otherwise clean Ge(001)-(2×1) surface, reaction AsH2* → AsH* + H* (decomposition of an adsorbed fragment; the group's H moves to a surface Ge atom that is three or more bonds from its site, and its As atom bonds to a surface Ge atom that is two bonds from its site) at the two atoms of one dimer (Ge-AsH2 and Ge-H), surface supercell of 2.56 nm² / r2SCAN+rVV10 (remark: other bonds change too; the saddle covers only part of the step) / H-Ge distance at the transition state (a bond that the reaction forms): 1.75 Å / As-Ge distance at the transition state (a bond that the reaction forms): 3.61 Å / As-H distance at the transition state (a bond that the reaction breaks): 2.16 Å / lower bound on the transition state's imaginary frequency: 865 cm-1